Simulation summary

- freestanding 2H-MoS2 monolayer with one Mo vacancy: rev-vdW-DF2 most stable charge with Fermi level in mid gap 0.00 e